Formula & Symmetry & Functional & Result \\
\hline
Y4PdSeS2 & P2/m & DFT-r2SCAN & imaginary part of the dielectric constant due to interband transitions at 0.5 eV 39; imaginary part of the dielectric constant due to interband transitions at 0.75 eV 32; imaginary part of the dielectric constant due to interband transitions at 1 eV 25; imaginary part of the dielectric constant due to interband transitions at 1.25 eV 16; imaginary part of the dielectric constant due to interband transitions at 1.5 eV 10; imaginary part of the dielectric constant due to interband transitions at 2 eV 9.0 \\
ZrCo3B2 & No. 166 & DFT-r2SCAN & imaginary part of the dielectric constant due to interband transitions at 0.5 eV 48; imaginary part of the dielectric constant due to interband transitions at 0.75 eV 41; imaginary part of the dielectric constant due to interband transitions at 1 eV 37; imaginary part of the dielectric constant due to interband transitions at 1.25 eV 37; imaginary part of the dielectric constant due to interband transitions at 1.5 eV 35; imaginary part of the dielectric constant due to interband transitions at 2 eV 25 \\
Ni6AlAs & No. 123 & DFT-r2SCAN & imaginary part of the dielectric constant due to interband transitions at 3 eV 9.5; imaginary part of the dielectric constant due to interband transitions at 5 eV 10 \\
TiFe3Co4 & No. 47 & DFT-r2SCAN & imaginary part of the dielectric constant due to interband transitions at 0.5 eV 43; imaginary part of the dielectric constant due to interband transitions at 0.75 eV 27; imaginary part of the dielectric constant due to interband transitions at 1 eV 30; imaginary part of the dielectric constant due to interband transitions at 1.25 eV 30; imaginary part of the dielectric constant due to interband transitions at 1.5 eV 35; imaginary part of the dielectric constant due to interband transitions at 2 eV 27 \\
BaRh2Cu & No. 166 & DFT-r2SCAN & imaginary part of the dielectric constant due to interband transitions at 0.5 eV 49; imaginary part of the dielectric constant due to interband transitions at 0.75 eV 28; imaginary part of the dielectric constant due to interband transitions at 1 eV 52; imaginary part of the dielectric constant due to interband transitions at 1.25 eV 33; imaginary part of the dielectric constant due to interband transitions at 1.5 eV 16; imaginary part of the dielectric constant due to interband transitions at 2 eV 18 \\
CaCu2In & No. 51 & DFT-r2SCAN & imaginary part of the dielectric constant due to interband transitions at 3 eV 7.9; imaginary part of the dielectric constant due to interband transitions at 5 eV 4.7 \\
Ba2In3Bi2 & C2/m & r2SCAN+rVV10 & imaginary part of the dielectric constant due to interband transitions at 0.5 eV 16; imaginary part of the dielectric constant due to interband transitions at 0.75 eV 13; imaginary part of the dielectric constant due to interband transitions at 1 eV 21; imaginary part of the dielectric constant due to interband transitions at 1.25 eV 26; imaginary part of the dielectric constant due to interband transitions at 1.5 eV 22; imaginary part of the dielectric constant due to interband transitions at 2 eV 16 \\
Rh2Al8Si & No. 12 & DFT-r2SCAN & imaginary part of the dielectric constant due to interband transitions at 0.5 eV 47; imaginary part of the dielectric constant due to interband transitions at 0.75 eV 30; imaginary part of the dielectric constant due to interband transitions at 1 eV 26; imaginary part of the dielectric constant due to interband transitions at 1.25 eV 25; imaginary part of the dielectric constant due to interband transitions at 1.5 eV 30; imaginary part of the dielectric constant due to interband transitions at 2 eV 35 \\
ZrAu6In & No. 12 & DFT-r2SCAN & imaginary part of the dielectric constant due to interband transitions at 3 eV 16; imaginary part of the dielectric constant due to interband transitions at 5 eV 7.1 \\
PrRhIn & P-62m & DFT-r2SCAN & imaginary part of the dielectric constant due to interband transitions at 3 eV 13; imaginary part of the dielectric constant due to interband transitions at 5 eV 5.9 \\
Sr3Pd4Bi2 & C2/m & r2SCAN+rVV10 & imaginary part of the dielectric constant due to interband transitions at 3 eV 8.5; imaginary part of the dielectric constant due to interband transitions at 5 eV 5.7 \\
Ti6WGa5 & No. 12 & DFT-r2SCAN & imaginary part of the dielectric constant due to interband transitions at 3 eV 16; imaginary part of the dielectric constant due to interband transitions at 5 eV 11 \\
Ca2Au5Zn12 & R-3m & DFT-r2SCAN & imaginary part of the dielectric constant due to interband transitions at 3 eV 8.0; imaginary part of the dielectric constant due to interband transitions at 5 eV 5.1 \\
Sc4Ru2ZnGa & No. 166 & DFT-r2SCAN & imaginary part of the dielectric constant due to interband transitions at 0.5 eV 36; imaginary part of the dielectric constant due to interband transitions at 0.75 eV 55; imaginary part of the dielectric constant due to interband transitions at 1 eV 27; imaginary part of the dielectric constant due to interband transitions at 1.25 eV 18; imaginary part of the dielectric constant due to interband transitions at 1.5 eV 13; imaginary part of the dielectric constant due to interband transitions at 2 eV 13 \\
HgPtCl5 & C2/c & r2SCAN+rVV10 & imaginary part of the dielectric constant due to interband transitions at 0.5 eV 0.25; imaginary part of the dielectric constant due to interband transitions at 0.75 eV 0.06; imaginary part of the dielectric constant due to interband transitions at 1 eV 0.04; imaginary part of the dielectric constant due to interband transitions at 1.25 eV 0.16; imaginary part of the dielectric constant due to interband transitions at 1.5 eV 0.35; imaginary part of the dielectric constant due to interband transitions at 2 eV 0.73 \\
Y3AlSe2 & Immm & r2SCAN+rVV10 & imaginary part of the dielectric constant due to interband transitions at 3 eV 8.1; imaginary part of the dielectric constant due to interband transitions at 5 eV 5.8 \\
InNb4S8 & No. 194 & DFT-r2SCAN & imaginary part of the dielectric constant due to interband transitions at 0.5 eV 7.7; imaginary part of the dielectric constant due to interband transitions at 0.75 eV 13; imaginary part of the dielectric constant due to interband transitions at 1 eV 5.6; imaginary part of the dielectric constant due to interband transitions at 1.25 eV 2.4; imaginary part of the dielectric constant due to interband transitions at 1.5 eV 1.6; imaginary part of the dielectric constant due to interband transitions at 2 eV 5.0 \\
NiPdGe2 & No. 31 & DFT-r2SCAN & imaginary part of the dielectric constant due to interband transitions at 3 eV 15; imaginary part of the dielectric constant due to interband transitions at 5 eV 9.5 \\
CaPd2SbH & No. 63 & DFT-r2SCAN & imaginary part of the dielectric constant due to interband transitions at 0.5 eV 21; imaginary part of the dielectric constant due to interband transitions at 0.75 eV 17; imaginary part of the dielectric constant due to interband transitions at 1 eV 16; imaginary part of the dielectric constant due to interband transitions at 1.25 eV 12; imaginary part of the dielectric constant due to interband transitions at 1.5 eV 8.2; imaginary part of the dielectric constant due to interband transitions at 2 eV 8.1 \\
Mg8PtGa2 & No. 12 & DFT-r2SCAN & imaginary part of the dielectric constant due to interband transitions at 0.5 eV 70; imaginary part of the dielectric constant due to interband transitions at 0.75 eV 40; imaginary part of the dielectric constant due to interband transitions at 1 eV 30; imaginary part of the dielectric constant due to interband transitions at 1.25 eV 40; imaginary part of the dielectric constant due to interband transitions at 1.5 eV 45; imaginary part of the dielectric constant due to interband transitions at 2 eV 32 \\
Mg2Ag7Sn2Sb & No. 65 & DFT-r2SCAN & imaginary part of the dielectric constant due to interband transitions at 0.5 eV 92; imaginary part of the dielectric constant due to interband transitions at 0.75 eV 57; imaginary part of the dielectric constant due to interband transitions at 1 eV 36; imaginary part of the dielectric constant due to interband transitions at 1.25 eV 20; imaginary part of the dielectric constant due to interband transitions at 1.5 eV 18; imaginary part of the dielectric constant due to interband transitions at 2 eV 17 \\
La6BiP2Te3 & No. 12 & r2SCAN+rVV10 & imaginary part of the dielectric constant due to interband transitions at 3 eV 7.7; imaginary part of the dielectric constant due to interband transitions at 5 eV 8.8 \\
TiSnS2 & R-3m & DFT-r2SCAN & imaginary part of the dielectric constant due to interband transitions at 3 eV 5.5; imaginary part of the dielectric constant due to interband transitions at 5 eV 9.2 \\
SrPdGa2Ge & No. 63 & DFT-r2SCAN & imaginary part of the dielectric constant due to interband transitions at 0.5 eV 24; imaginary part of the dielectric constant due to interband transitions at 0.75 eV 34; imaginary part of the dielectric constant due to interband transitions at 1 eV 39; imaginary part of the dielectric constant due to interband transitions at 1.25 eV 30; imaginary part of the dielectric constant due to interband transitions at 1.5 eV 23; imaginary part of the dielectric constant due to interband transitions at 2 eV 16 \\
La4Ni3Si & No. 25 & DFT-r2SCAN & imaginary part of the dielectric constant due to interband transitions at 0.5 eV 59; imaginary part of the dielectric constant due to interband transitions at 0.75 eV 42; imaginary part of the dielectric constant due to interband transitions at 1 eV 32; imaginary part of the dielectric constant due to interband transitions at 1.25 eV 27; imaginary part of the dielectric constant due to interband transitions at 1.5 eV 24; imaginary part of the dielectric constant due to interband transitions at 2 eV 22 \\
Sc2TaNbC4 & No. 10 & DFT-r2SCAN & imaginary part of the dielectric constant due to interband transitions at 0.5 eV 28; imaginary part of the dielectric constant due to interband transitions at 0.75 eV 32; imaginary part of the dielectric constant due to interband transitions at 1 eV 27; imaginary part of the dielectric constant due to interband transitions at 1.25 eV 22; imaginary part of the dielectric constant due to interband transitions at 1.5 eV 19; imaginary part of the dielectric constant due to interband transitions at 2 eV 16 \\
CaNiAlSi2 & No. 119 & DFT-r2SCAN & imaginary part of the dielectric constant due to interband transitions at 0.5 eV 5.9; imaginary part of the dielectric constant due to interband transitions at 0.75 eV 14; imaginary part of the dielectric constant due to interband transitions at 1 eV 20; imaginary part of the dielectric constant due to interband transitions at 1.25 eV 18; imaginary part of the dielectric constant due to interband transitions at 1.5 eV 13; imaginary part of the dielectric constant due to interband transitions at 2 eV 16 \\
Y3Pd2Ge4 & No. 12 & DFT-r2SCAN & imaginary part of the dielectric constant due to interband transitions at 3 eV 11; imaginary part of the dielectric constant due to interband transitions at 5 eV 9.2 \\
CaPd6Au2 & No. 136 & DFT-r2SCAN & imaginary part of the dielectric constant due to interband transitions at 3 eV 11; imaginary part of the dielectric constant due to interband transitions at 5 eV 6.1 \\
TiCuAuGa & F-43m & DFT-r2SCAN & imaginary part of the dielectric constant due to interband transitions at 0.5 eV 14; imaginary part of the dielectric constant due to interband transitions at 0.75 eV 34; imaginary part of the dielectric constant due to interband transitions at 1 eV 31; imaginary part of the dielectric constant due to interband transitions at 1.25 eV 30; imaginary part of the dielectric constant due to interband transitions at 1.5 eV 19; imaginary part of the dielectric constant due to interband transitions at 2 eV 15 \\
Sr2IrAuAl4 & Amm2 & DFT-r2SCAN & imaginary part of the dielectric constant due to interband transitions at 3 eV 9.7; imaginary part of the dielectric constant due to interband transitions at 5 eV 5.2 \\
NbPd5Pt6 & Immm & DFT-r2SCAN & imaginary part of the dielectric constant due to interband transitions at 3 eV 16; imaginary part of the dielectric constant due to interband transitions at 5 eV 5.4 \\